Computed values

- wurtzite AlN (P63mc), Be on Al's site, charge 0, spin 1/2, about C3v symmetry, nucleus: Al with 4 N at 1.87 to 1.90 Å, 1.89 Å from the atom with the most spin, mean of 3 alike: PBEsol on HSE06 geometries ²⁷Al nuclear quadrupole coupling constant (NQCC) 4.72 MHz, Voronoi atomic spin population ρ 0.000 electrons
- α-Al2O3, defect pair of a substitutional La impurity at the Al site and a substitutional La impurity at the Al site, charge -1, spin 1/2, about C1 symmetry, nucleus: Al with 6 O at 1.81 to 1.99 Å, 3.86 Å from the atom with the most spin: DD-PBE0 on HSE06 geometries ²⁷Al nuclear quadrupole coupling constant (NQCC) -5.57 MHz, Voronoi atomic spin population ρ 0.009 electrons